Computed values

compound & space group & system & functional & frequency of the lowest Γ-point optical mode (negative values denote imaginary frequencies) [cm^-1] \\
\hline
RbK3N4F2 & Cm & at 5 GPa & DFT (PBEsol) & 84.20 \\
GaAlPAs & R3m & -3% [0001] uniaxial strain & DFT (PBEsol) & 67.22 \\